Relaxed structures from a DFT study of an ordered monolayer of the carboxylic acid C7H6O2 (R-COOH → RCOO* + H*, R = phenyl, H* on a surface anion) on bare α-Al2O3(0001)

They can include metastable forms, forms that only their symmetry keeps from distorting, and reference structures, such as a clean host or a free molecule. Many lattices were held, and may come from another functional. Learned potentials proposed many of the starting structures, and made any amorphous part.

A slab (16 Al, 14 C, 12 H and 28 O atoms), relaxed in rev-vdW-DF2 with the first 10 atoms held:
70
Lattice="2.6948 7.7793 0 -4.4914 1.5559 0 0 0 30" pbc="T T F"
Al -4.49 1.556 1
Al -0.897 4.668 1
O -1.574 0.59 1.137
O -3.192 2.625 1.137
O -0.621 3.009 1.137
O -2.472 5.258 1.137
O 0.401 5.737 1.137
O -1.519 7.677 1.137
Al -3.592 4.149 2.002
Al 0.001 7.261 2.002
Al -1.796 2.076 2.302
Al -2.692 6.743 2.303
O -0.215 1.621 3.296
O -2.191 3.664 3.289
O 0.615 4.047 3.293
O -1.111 6.296 3.297
O 1.404 6.784 3.299
O -0.28 8.714 3.313
Al -0.007 0.006 4.194
Al -0.896 4.667 4.183
Al -3.591 4.138 4.624
Al 0.015 7.281 4.651
O -1.356 0.476 5.534
O -3.365 2.516 5.505
O -0.606 3.216 5.503
O -2.27 5.14 5.453
O 0.221 5.65 5.5
O -1.533 7.89 5.525
Al -2.715 6.681 6.364
Al -1.781 2.102 6.465
Al -4.382 1.527 6.799
Al -0.882 4.696 6.814
O 0.666 4.266 7.611
O -1.348 6.283 7.627
O -2.858 1.132 7.68
O -2.031 3.605 7.661
H -0.597 6.917 7.651
O -0.37 1.496 7.763
O 1.529 6.832 7.877
Al -3.562 4.207 8.226
H 1.923 6.163 8.481
Al -1.648 0.665 8.943
O 0.666 2.827 10.023
O 2.491 7.642 10.119
O -1.491 2.147 10.191
O -0.241 7.761 10.164
C -0.455 2.723 10.649
C -1.215 8.401 10.711
C -0.492 3.24 12.042
H -2.959 5.546 11.995
C -1.363 8.246 12.194
H -0.833 0.638 12.337
H -0.132 6.481 12.349
H -2.518 2.591 12.366
C 0.651 3.814 12.616
C -1.629 3.018 12.83
C -0.685 7.244 12.899
C 2.414 7.667 12.9
C 0.666 4.108 13.977
C -1.608 3.307 14.191
C -0.697 7.253 14.294
C 2.437 7.695 14.292
H 1.565 4.537 14.422
H -0.791 0.708 14.822
H -2.496 3.116 14.796
C -0.452 3.836 14.769
H -0.16 6.477 14.839
C -1.356 8.267 14.993
H -0.425 4.049 15.842
H -1.329 8.284 16.086
